DFT results

Calculations on Sr₂PdPtP₂ [Pc, No. 7] with r²SCAN (remark: without LO-TO splitting) yield a top zone-centre optical mode of 328 1/cm.
With GGA-PBEsol, we obtain for MnZn₂CoSe₄ [P-42m, No. 111] (+0.75% axial strain in the [001] direction) (remark: doubtful; without LO-TO splitting) a top zone-centre optical mode of 274 1/cm.
Calculations on Mg5S4Te [I-4m2] (-2% biaxial strain in the (001) plane) with GGA-PBEsol (remark: without LO-TO splitting) yield a top zone-centre optical mode of 394 1/cm.
With GGA-PBEsol, we obtain for Co₃Al₂B₂ [Cmmm, No. 65] (remark: without LO-TO splitting) a top zone-centre optical mode of 879 1/cm.
Calculations on Cd₄SnS₅ [I4/mmm, No. 139] (0.5 GPa) with GGA-PBEsol (remark: without LO-TO splitting) yield a top zone-centre optical mode of 265 1/cm.
Calculations on Cd₄ZnSe₂Te₃ [Imm2, No. 44] with PET-OMat-S (machine-learned potential) (remark: without LO-TO splitting) yield a top zone-centre optical mode of 179 1/cm.
Calculations on HfZrPtSe₆ [P3m1, No. 156] with r2SCAN+D3(BJ) (remark: without LO-TO splitting) yield a top zone-centre optical mode of 268 1/cm.
Calculations on scheelite-type calcium wolframate (+2.25% [110]/[001] shear strain) with HSE (remark: without LO-TO splitting) yield a top zone-centre optical mode of 949 1/cm. Experimentally, unstrained CaWO4 (scheelite, I41/a) has a highest zone-centre phonon of 912 cm⁻¹ (single crystal, Raman, Ag mode).
Calculations on SiSTe [R-3m, No. 166] (biaxially strained by +1.5% in the (0001) plane, cell otherwise fixed) with r2SCAN+D3(BJ) (remark: without LO-TO splitting) yield a top zone-centre optical mode of 425 1/cm.
Calculations on Li₅CuO₄ [C2/m, No. 12] (-0.5% (100) biaxial strain) with HSE (remark: without LO-TO splitting) yield a top zone-centre optical mode of 656 1/cm.
Calculations on In₂Al₃As₄Sb [R3m, No. 160] with GGA-PBEsol (remark: without LO-TO splitting) yield a top zone-centre optical mode of 369 1/cm.
With r²SCAN, we obtain for Pb2SnCdSe4 [Pm] (remark: without LO-TO splitting) a top zone-centre optical mode of 193 1/cm.